At the r²SCAN+rVV10 level, H2S on a Si(100)-(2×1) slab whose dimer atoms each carry one Cl (coverage 0.85 × 10¹⁴ cm⁻², molecular state) shows a shortest nonbonded distance from adsorbate H to surface Cl of 3.03 Å and a largest change in S-H bond length on adsorption of 0.001 Å.